Computed values

MoAs (molybdenum monoarsenide) [P-6m2] by GGA-PBEsol → single-crystal elastic constant C13 157.5 GPa, single-crystal elastic constant C33 419.9 GPa, single-crystal elastic constant C44 162.0 GPa, Poisson's ratio (Hill) 0.260, longitudinal wave velocity of the polycrystalline aggregate 6.320 km s⁻¹, aggregate shear-wave velocity V_S 3.602 km s⁻¹
LiRhS2 (lithium rhodium sulfide) [R-3m] by GGA-PBEsol → single-crystal elastic constant C13 44.32 GPa, single-crystal elastic constant C33 77.10 GPa, single-crystal elastic constant C44 22.15 GPa, Poisson's ratio (Hill) 0.307, longitudinal wave velocity of the polycrystalline aggregate 5.013 km s⁻¹, aggregate shear-wave velocity V_S 2.646 km s⁻¹
LiCdP (lithium cadmium phosphide) [P63mc] by GGA-PBEsol → single-crystal elastic constant C13 29.47 GPa, single-crystal elastic constant C33 92.78 GPa, single-crystal elastic constant C44 27.33 GPa, Poisson's ratio (Hill) 0.272, longitudinal wave velocity of the polycrystalline aggregate 4.660 km s⁻¹, aggregate shear-wave velocity V_S 2.610 km s⁻¹
CuGePTe [R3m] by GGA-PBEsol → single-crystal elastic constant C13 47.71 GPa, single-crystal elastic constant C33 120.3 GPa, single-crystal elastic constant C44 28.40 GPa, Poisson's ratio (Hill) 0.399